DFT results

[DD-PBE0 on HSE06 geometries] monoclinic hafnium oxide, (Ti_Hf + Zr_Hf) complex, charge -1, spin 1/2, about C1 symmetry, nucleus: Ti with 7 O at 2.03 to 2.32 Å, part of the defect and with the most spin: Voronoi atomic spin population ρ = 0.899 electrons
[optB86b-vdW on r2SCAN geometries] aluminum (Fm-3m, #225), solute La atoms (remark: the same calculation in r2SCAN missed its lab check on differences between solutes): activation energy for vacancy-mediated diffusion at equilibrium, referenced to the most stable site = 0.50 eV
[ωB97M-V/SMD//B3LYP-D4] SiHF2(SiH3) + S(O)2(OH)(OOH) → SiHF2(OSiH3) + H2SO4 (in water), undissociated molecules at 1 mol/L in pure water, no explicit solvent (remark: checked against only a few measurements): free energy of reaction ΔGr (T = 25 °C) = -574.3 kJ/mol, ΔrE (electronic) = -579.2 kJ/mol
[LAK on r2SCAN geometries] amorphous In-Zn oxide (In:Zn = 1:5), Zn atom (bonded to 5 O; 3.95 Å from the defect) at an O vacancy holding one H (charge -1; as H on metal; the missing O was bonded to 1 In and 3 Zn; nearest metals Zn at 1.9 Å, Zn at 2.0 Å, Zn at 2.1 Å, In at 2.6 Å and Zn at 3.1 Å) (remark: such values missed their lab check; a learned potential made the glass; metals trap two of the electrons, and in HSE06 such forms are almost never as stable as charge +1): C_Q (e²qQ/h) of ⁶⁷Zn = 19.3 MHz
[LAK ΔSCF on r2SCAN geometries] a-InGaZnO (In:Ga:Zn = 3:2:1), In atom (neighbours O at 2.10, 2.10, 2.15, 2.17 and 2.43 Å; H at 1.87 Å; nearest metal In at 3.12 Å; 1.87 Å from the defect) at an O vacancy holding one H (charge -1; as H on metal; the missing O was bonded to 3 In; nearest metals In at 1.9 Å, In at 2.0 Å, In at 2.4 Å, In at 3.0 Å and Ga at 3.5 Å) (remark: not checked against measurements; a learned potential made the glass; metals trap two of the electrons, and in HSE06 such forms are almost never as stable as charge +1; without the cell's charged background, about 0.2 eV higher per unit of positive charge): In 3d BE shift vs. mean In BE of the defect-free film = -0.41 eV
[LAK on r2SCAN geometries] amorphous In-Zn oxide (In:Zn = 5:1), O atom (neighbours In at 2.15 Å (which has 5 O), In at 2.19 Å (6 O), In at 2.19 Å (6 O), In at 2.38 Å (6 O); 3.39 Å from the defect) at an O vacancy holding one H (charge +1; as H on metal; the missing O was bonded to 2 In and 1 Zn; nearest metals Zn at 1.9 Å, In at 2.2 Å, In at 2.6 Å, Zn at 2.7 Å and In at 3.3 Å) (remark: such values missed their lab check; a learned potential made the glass; includes a lasting rearrangement of the glass): C_Q(¹⁷O) = -1.63 MHz, quadrupolar asymmetry = 0.13
[B2GP-PLYP-D3(BJ)//ωB97X-D3(BJ)] gas-phase ion-pair formation e⁻ + RhCp(CO)(thf) → Rh(CO)(thf)⁺ + Cp⁻ + e⁻, thf: tetrahydrofuran (remark: not checked against measurements; a ground state's spin is unsure): thermochemical onset at 0 K = 8.10 eV
[HSE] C_Ga substitutional defect near the Si3N4/GaN interface, polar-face model, 0.5 Å into the GaN from interface 1, the Ga face, (0001), of GaN against Si3N4 (remark: one site in one model; one charge is only metastable; this method missed its lab check): energy of the +1/0 transition level relative to the valence-band edge of GaN = 3.28 eV
[LAK ΔSCF on r2SCAN geometries] a-InGaZnO (In:Ga:Zn = 3:1:2), O atom (of a hydroxyl; neighbours Zn at 2.09 Å (which has 5 O), In at 2.21 Å (6 O), In at 2.39 Å (6 O); H at 0.972 Å; 0.97 Å from the defect) at interstitial H (charge -1; as a hydroxyl; nearest metals In at 2.5 Å, In at 2.6 Å, Zn at 2.6 Å, Zn at 2.7 Å and Zn at 2.7 Å) (remark: a learned potential made the glass; metals trap two of the electrons, and in HSE06 such forms are almost never as stable as charge +1; includes a lasting rearrangement of the glass; without the cell's charged background, about 0.2 eV higher per unit of positive charge): O 1s BE shift vs. mean O BE of the defect-free film = 1.53 eV
[ωB97M-V/C-PCM//B3LYP-D4] oxidation of the Cd–S bond in the CdS cluster model Cd(OH)(H2O)2-SH by H2O2 in aqueous solution, 3 further explicit waters, etchant at 1 mol/L, a second alternative to the lowest path found, multistep oxidation (remark: this method missed its lab check; a structure keeps a stray imaginary mode; probably too high, as this functional overestimates saddles with a long O-O bond; the metal has fewer neighbors than in many solids, so may react far more easily than its film; the metal may hold too few waters; ωB97M-V's barriers on metals are below measured ones): Gibbs free energy barrier at 25 °C (largest rise from the reactants or any preceding minimum) = 132.7 kJ/mol
[RPBE] interphase-boundary diffusion of Pt along coincidence-matched Ru(0001)/Ti-terminated TiN(111), matched at 16:13 surface cells, rotated by 13.9°, TiN strained by 0.3% and 0.3% (remark: the same calculation in r2SCAN missed its lab check; an idealized interface): sum of migration energy along [2-1-10] and any defect formation energy = 3.74 eV, sum of migration energy along [01-10] and any defect formation energy = 3.74 eV, minimum activation energy over directions, referenced to bulk diffusion = -0.95 eV, lowest grain-boundary diffusion activation energy relative to bulk, including the segregation energy = -1.57 eV
[HSE] beta-Ga2O3 (C2/m), C on O's site next to Ca on Ga's site, charge 0, spin 1/2, on the O site with 3 Ga at a mean 1.91 Å and the Ga site with 6 O at a mean 2.00 Å, about C1 symmetry, nucleus: Ga with 6 O at 1.90 to 2.08 Å, 4.45 Å from the atom with the most spin (remark: the isotropic part lacks core polarization): ⁶⁹Ga isotropic hyperfine coupling = 20.6 MHz, b(⁶⁹Ga) (axial hf term, A∥ = a + 2b) = 1.31 MHz
[transition-state theory with Eckart tunneling on ωB97M-V//ωB97X-D3(BJ)] gas-phase reaction MoCp2 + Si(OH)(OSiH3)3 → MoH(OSi(OSiH3)3)Cp2, second reactant: a molecular model of a lone silanol; surface modeled: silica (remark: not checked against measurements; needs a change of spin, so may be far slower; another path, which needs no crossing of spins, may set the rate): log10 of the high-pressure-limit rate constant (cm³ molecule⁻¹ s⁻¹) for the singlet pathway at 100 °C = -21.1, log10 of the high-pressure-limit rate constant (cm³ molecule⁻¹ s⁻¹) for the singlet pathway at 200 °C = -20.4, log10 of the high-pressure-limit rate constant (cm³ molecule⁻¹ s⁻¹) for the singlet pathway at 300 °C = -19.9, log10 of the high-pressure-limit rate constant (cm³ molecule⁻¹ s⁻¹) for the singlet pathway at 400 °C = -19.5
[HSE] Ga vacancy near the pseudomorphic Al0.25Ga0.75N/GaN(0001) interface, 6.1 Å into the Al0.25Ga0.75N from interface 2, the N face, (000-1), of GaN against Al0.25Ga0.75N, at a site bonded to 4 N, Fermi level at the VBM of GaN, against α-Ga (remark: one site in one model; the defect moves or rebonds away from this site; includes a wider rearrangement of the stack; a hybrid's energy for a metal is a doubtful reference; not checked against measurements): formation energy of the defect with charge q = +2 = 6.69 eV
[r²SCAN] a-InGaZnO (In:Ga:Zn = 1:2:1), O atom (bonded to 1 In, 1 Ga and 1 Zn; 2.71 Å from the defect) at interstitial H (charge -1; as H on metal; nearest metals Ga at 1.6 Å, Zn at 2.1 Å, In at 2.8 Å, Zn at 3.0 Å and Zn at 3.2 Å) (remark: such values missed their lab check; a learned potential made the glass; usually not the lowest form at this charge): C_Q(¹⁷O) = 5.00 MHz, quadrupolar asymmetry = 0.30
[LDA on r2SCAN+rVV10 geometries] polar Pca2_1 ZrO2(001) slab between the (110) faces of two molybdenum electrodes shorted together, 8 cation planes thick, bcc Mo strained to fit the film, abrupt single-domain model, polarization counted from cubic fluorite, with 1/2 N added for each outermost cation at its top interface, polarized toward the top interface (remark: not checked against measurements): shift in the top-electrode electron injection barrier, referenced to the stoichiometric interface = -0.46 eV
[HSE06 ΔSCF on r2SCAN+rVV10 geometries] ZrO2(-111) (monoclinic, hydroxylated, bridging OH at 4.5 nm⁻²), C atom (bonded to 3 H and C; one of 6 alike) of intact adsorbed SiH2(NHtBu)2, coverage 0.75 per nm² (remark: not checked against measurements; a bond of the surface opens): core-level C 1s binding-energy shift (relative to C bonded to 3 H and C in gaseous SiH2(NHtBu)2) = -0.82 eV
[r2SCAN+rVV10//rev-vdW-DF2] atomic I adsorbed on Al-terminated NiAl(100) (remark: the same calculation in rev-vdW-DF2 missed its lab check on binding energies): adsorption free energy in the harmonic approximation at 200 °C and 10 Pa = -2.49 eV, adsorption free energy in the harmonic approximation at 300 °C and 10 Pa = -2.29 eV, adsorption free energy in the harmonic approximation at 400 °C and 10 Pa = -2.09 eV
[rev-vdW-DF2//r2SCAN+rVV10] α-cristobalite SiO2(101) with a single-silanol density of 4.9 nm⁻², reaction O-H* + B(OiPr)3 → O-B(OiPr)2* + iPrOH (first ligand exchange), 1.63 nm² cell (remark: not checked against measurements): adsorption energy E_ads of the reactant (negative = exothermic) = -0.94 eV, ΔE_rxn (separated reactants → separated products) = -0.50 eV, reaction energy from isolated reactants to adsorbed products (before desorption) = -1.12 eV, desorption energy of the gas-phase product = 0.62 eV
[HSE] tetragonal barium titanate (P4mm, #99), Ag_Ti center (remark: the perfect host is probably unstable at 0 K): most positive stable charge state = 1 e, lowest stable defect charge state = -3 e
[optB86b-vdW] 5-layer stack of H-MoTe2 in AbA BcB AbA BcB CaC stacking, sites lettered from the bottom, anions in capitals (remark: not checked against measurements; sensitive to the choice of valence shells): vdW gap d_vdW between layers 1 and 2 from the bottom (atomic plane to atomic plane) = 3.445 Å, vdW gap d_vdW between layers 2 and 3 from the bottom (atomic plane to atomic plane) = 3.449 Å, vdW gap d_vdW between layers 3 and 4 from the bottom (atomic plane to atomic plane) = 3.449 Å, vdW gap d_vdW between layers 4 and 5 from the bottom (atomic plane to atomic plane) = 3.445 Å
[RPBE//r2SCAN+rVV10] H-terminated Ge(110) (one H per top Ge atom) with 1.5 HCl per nm² adsorbed, removal of one surface atom as GeCl2(g), 1.36 nm² cell (remark: not checked against measurements; a rebuilt layer, which a real surface needn't reach; an upper bound): removal energy at the easiest site found, with any ligands taken from the surface = 1.80 eV
[HSE06 on r2SCAN geometries] amorphous InZnO_x (In/Zn = 1/3), In atom (bonded to 5 O; 3.67 Å from the defect) at an O vacancy holding two H (charge 0; as two H on metals; the missing O was bonded to 3 In and 1 Zn; nearest metals In at 1.7 Å, Zn at 2.3 Å, In at 2.4 Å, In at 2.7 Å and In at 3.6 Å) (remark: such values missed their lab check, which had only other elements; a learned potential made the glass): ¹¹⁵In quadrupolar coupling constant C_Q = 273 MHz
[RPBE ΔSCF on r2SCAN+rVV10 geometries] bare Pd(111), surface Pd atom (bonded to 9 Pd, and to N of the adsorbate; 0.1 Å above the adsorbate-free surface's top heavy atom; one of 2 alike) beside the adsorbed product of the step NH3 → NH2* + H* (NH3 dissociates at a bond to H), coverage 0.95 per nm² (remark: the product may have lower forms): binding energy of the Pd 3d5/2 photoemission line (zero at the Fermi level, calibrated using one measured line) = 335.46 eV, Pd 3d5/2 CLS relative to the substrate component = 0.37 eV
[transition-state theory with Eckart tunneling on PBE0-D3(BJ)//ωB97X-D3(BJ)] the gas-phase protolysis Al(CH3)2(NH2) + NH3 → Al(CH3)(NH2)2 + CH4 (remark: the same calculation in ωB97M-V missed its lab check on rates): log10(k∞/cm³ molecule⁻¹ s⁻¹) at 100 °C = -16.4, log10(k∞/cm³ molecule⁻¹ s⁻¹) at 200 °C = -15.7, log10(k∞/cm³ molecule⁻¹ s⁻¹) at 300 °C = -15.2, log10(k∞/cm³ molecule⁻¹ s⁻¹) at 400 °C = -14.7
[r²SCAN] cobalt aluminide (Pm-3m, #221), in compression along [111], other stresses relaxed: small-strain Young's modulus = 388 GPa
[HSE] 4H-silicon carbide (P63mc, #186), (As_Si + Ti_Si) complex, in its lowest form at each charge (remark: the pair may not be bound; not checked against measurements): relaxation volume for q = +1, EF at the VBM = 7.0 Å^3, relaxation volume (charge state +1, electron reservoir at the CBM) = 7.4 Å^3, linear strain dependence of the formation energy under in-plane biaxial tension on (001), defect charge +1, Fermi level pinned at the valence band edge = -251 meV/%, strain derivative of the defect formation energy for uniaxial stress along [100] (tensile strain positive), charge state +1, EF at the VBM, minimum over defect orientations = -100 meV/%, strain coefficient of the formation energy (tension positive) for uniaxial loading along [100] with free lateral relaxation, most positive over orientations, charge +1, Fermi level at EV = -99 meV/%
[r2SCAN on r2SCAN+rVV10 geometries] free-standing (100) slab of tetragonal (P42/nmc) Hf0.5Zr0.5O2 with 8 cation layers, indexed on a 3.6 × 3.6 × 5.2 Å cell, Hf and Zr in alternate planes, with 5 H2O taken up on each face per 37 Å² cell (remark: not checked against measurements; it may have no barrier to the lower form; some molecules are loosely bound and turn easily; sensitive to the arrangement of H; only metastable): vacuum-level difference ΔE_vac between the two sides (absolute value) = 0.02 eV
[HSE06 (relaxed in HSE06)] an O vacancy in amorphous In-Ga-Zn oxide (In:Ga:Zn = 2:1:2), 161-atom sample no. 1 (remark: a learned potential made the glass; not checked against measurements; the RPA puts such levels lower in energy): Ec − E(+2/0), lowest-energy site for each charge state = -0.59 eV
[ωB97M-V/C-PCM//B3LYP-D4] the aqueous cleavage of the Si-H bond of Si(SiH3)3-H (a cluster model of silicon) by HF2⁻, 6 further explicit waters, etchant at 1 mol/L, an alternative to the lowest path found, direct path with no adduct (remark: this method missed its lab check): Gibbs free energy barrier at 25 °C (largest rise from the reactants or any preceding minimum) = 118.8 kJ/mol
[rev-vdW-DF2] Rh(C2H4)2(acac) adsorbed on Rh(111) precovered with 10.2 O per nm², 1.57 nm² cell, acac: acetylacetonate (remark: includes a transfer of charge that depends on the cell, and is probably overstated): net Bader charge of the adsorbate = 0.65 e, work function change upon adsorption, ΔΦ = -1.35 eV, highest harmonic vibrational frequency of the adsorbate = 3141 cm-1
[HISS] A-type lanthanum oxide, C_La center, net spin 1 μB at charge -2 and 2 μB at charge -3, in a metastable form at charge -2 (remark: one charge is never the lowest (negative U); the same atoms are lower as another defect): offset ΔQ of the potential energy curve minima for charge states -2 and -3 = 5.11 amu^½ Å, max. atomic displacement, -2/-3 = 0.72 Å